Nb2VW in Fm-3m, (110) surface, 4.5 Å film by DFT-r2SCAN => theoretical band gap Eg 0.00 eV
rhombohedral SnPdF6 in R-3m by DFT-HSE06 => theoretical band gap Eg 2.69 eV
rhombohedral Cd4Ba4P4Br3Cl in R3m by DFT (LDA) => theoretical band gap Eg 1.19 eV
cubic NiIrScY in F-43m, (110) slab, film thickness 4.6 Å by v2-sregTM => theoretical band gap Eg 0.00 eV
InAl4N2P3 in R3m by DFT (LDA) => theoretical band gap Eg 0.00 eV
CaCoNiGe2 in I-4m2, (100) surface, 7.9 Å film by MVS => theoretical band gap Eg 0.00 eV
orthorhombic Sn2Pt3CoU4 in Amm2 by r²SCAN+SOC (remark: doubtful) => theoretical band gap Eg 0.00 eV
orthorhombic PdCaAs in Amm2 by DFT (LDA) => theoretical band gap Eg 0.00 eV
Al2CoHf, (001) thin film, film thickness ~13 Å, plane indexed on the ordered lattice, In replacing the outermost Al atoms by DFT-PBEsol => theoretical band gap Eg 0.00 eV
tetragonal ordered SrSe0.8Te0.2 in I4/m, (001) slab, film thickness 9.4 Å by DFT-HSE06 => theoretical band gap Eg 3.07 eV
trigonal Ca2SrO3 in P-3m1, (10-10) slab, film thickness 6.0 Å by sX-LDA => theoretical band gap Eg 1.51 eV
monoclinic Ga4AuAgCu2O8 in C2/m by PBE0+SOC => theoretical band gap Eg 2.75 eV
tetragonal Co2CaP2 in P4/nmm by PBEsol+DMFT => theoretical band gap Eg 0.00 eV
tetragonal Pd2RhV2 in I4/mmm, (110) slab, film thickness 5.7 Å by DFT-HSE06 => theoretical band gap Eg 0.00 eV
MgPd3Au3 in P63/m by vdW-DF3-opt2 => theoretical band gap Eg 0.00 eV
In2Al5GaTe2Se2S4 in Cm by rVV10 => theoretical band gap Eg 0.30 eV
monoclinic Ga2Si2O7 in P21/c, (010) slab, film thickness 4.7 Å by HSEsol => theoretical band gap Eg 4.25 eV
MgPSe3 in R-3, sheet, 1 layer by rVV10 => theoretical band gap Eg 1.91 eV
rhombohedral NbCrCN in R3m, (11-20) slab, film thickness 4.6 Å by PBEsol+DMFT => theoretical band gap Eg 0.00 eV
triclinic CoSb2O3Br2 in P-1 by DFT-HSE06 (remark: not the ground state) => theoretical band gap Eg 3.40 eV
monoclinic Zn3SeTe2 in Cc, (010) slab, film thickness 12.6 Å by HISS+SOC => theoretical band gap Eg 2.61 eV
tetragonal MnScSi in P4/nmm by HISS => theoretical band gap Eg 0.00 eV
ScHf4Rh5 in P4/mmm, (110) surface, 4.6 Å film by DFT-r2SCAN => theoretical band gap Eg 0.00 eV
ε-FeSi-type NiSi, (001) slab, film thickness 8.9 Å by BLYP => theoretical band gap Eg 0.00 eV [measured: bulk NiSi (Pnma): band gap 0 eV (metallic, no gap)]